DFT results

crystal, theory, remark, formation energy of the Ir self-interstitial [eV]
Ir self-diffusion along the Σ5 (001) twist grain boundary in fcc Ir, r2SCAN, this method missed its lab check; may depend on the cell's width, 2.68